Calculated properties

intermetallic Pt3Ni7 in Pmm2, (110) surface plane, slab thickness = 4.2 Å by hybrid DFT (HSE06) (remark: doubtful: the cells may be in different spin or electronic states, so their differences needn't come from the stated change) → D(E) averaged from about 0.2 eV below to about 0.2 eV above EF 0.237 states/eV per atom, spin polarization P close to the Fermi level -16.79 %, maximum site-projected spin moment 1.452 Bohr magnetons
intermetallic Ta4RhCo in P4/mcc, (101) surface plane, slab thickness = 5.8 Å by DFT (r2SCAN) → average nearest-neighbour interatomic distance 2.526 Å, geometric slab thickness excluding atomic radii 4.291 Å, shortest interatomic distance 2.387 Å
thallium nickel gallium fluoride TlNiGaF6 in P312, (11-20) surface plane, slab thickness = 10.4 Å by SOGGA (remark: doubtful: it includes the strain energy of another functional's geometry) → surface formation energy 0.4 J m-2
D03 Cu3Al, vanadium at the Cu position (next to 4 Al and 4 Cu), sublattice concentration 1/24 by DFT (PBEsol) → D(E) averaged from about 0.4 eV below to about 0.4 eV above EF 0.336 states/eV per atom, spin polarization P close to the Fermi level -9.72 %, total spin magnetic moment of the cell 2.594 Bohr magnetons, maximum site-projected spin moment 1.803 Bohr magnetons